With HSE, we obtain for the (110) surface of NaHoGeO4 (space group Pnma) (ending in 2 O over GeO2, from the bulk band edges) (remark: 4f levels left out) an ionization potential of 7.69 eV.

Calculations on the Tb3InS6 (100) surface (space group Pnnm, orthorhombic) (S-terminated, with half a plane of Tb, TbS and 2 S beneath, from the bulk band edges) with HSE (remark: 4f levels left out) yield an ionization potential of 6.17 eV.

With r2SCAN+rVV10, we obtain for the (001) surface of Zn4(P2S6)3 (space group C2/m) (ending in 3 S over 2 S, from the bulk band edges) an ionization potential of 6.28 eV.

Calculations on the AgHg2AlS4 (101) surface (space group I-42m, tetragonal) (terminated by half a plane of Ag, with S beneath, from the bulk band edges) with HSE yield an ionization potential of 6.56 eV.